First-principles data

- Mn$_2$Bi$_3$Sb$_3$O$_{14}$ (#166): PBE+U lattice constant a 7.554 Å, lattice constant c 17.98 Å
- Ga$_2$PAs (#46): r2SCAN+D3(BJ) calculated band gap 1.54 eV [observed: GaP0.5As0.5 (alloy, F-43m): band gap = 2.05 eV]
- SrZrFe$_4$ (#216), ferromagnetic: DFT-PBEsol net moment 1.16 μB per atom
- As$_2$PCl (#156): r2SCAN+rVV10 calculated band gap 0.00 eV
- TaPtSe4 (P2/m): DFT (LDA) energy of formation -0.44 eV per atom
- KLaZr$_2$O$_6$ (#225): MACE-MPA-0 (machine-learned potential) energy of formation -3.19 eV per atom
- InAlSb2 (P-4m2), +1.6% uniaxial strain along [001]: DFT (r2SCAN) lowest optical phonon at the zone centre (negative if imaginary) 54.07 cm⁻¹
- GeBi$_2$Te$_4$, 2D form, uniaxially strained by +2% along a shortest lattice vector, transverse dimensions unchanged: GLLB-SC mean electron mass 0.13 electron masses
- InAlP$_2$ (#156): DFT (r2SCAN) bulk modulus 78 GPa
- Fe$_3$Al$_3$S$_4$O$_4$ (#160): PET-OMat-S (machine-learned potential) (remark: without LO-TO splitting) top optical phonon 721 cm⁻¹
- Ag$_4$ClI$_3$ (#156): HSE06@PBE calculated band gap 2.04 eV
- CoFe (#166), +1.5% axial strain in the [0001] direction: DFT-PBEsol mean transverse strain -0.447 %
- NbNi3 (Pmmn), +1.2% biaxial strain in the (010) plane: DFT-PBEsol density of states within about 0.2 eV of the Fermi level 0.650 states/eV per atom, energy relative to the unstrained cell 4.088 meV/atom, mean in-plane stress, positive in tension 4.894 GPa
- In$_3$PAs$_2$ (#156): PET-OMat-S (machine-learned potential) energy of formation -0.23 eV per atom
- BaHgPb (C2/m), +3% biaxial strain in the (001) plane: DFT-PBE volume 36.3 Å³ per atom
- PbSi2CGe2 (P3m1): PET-MAD-S 1.6 (machine-learned potential) energy of formation 0.37 eV per atom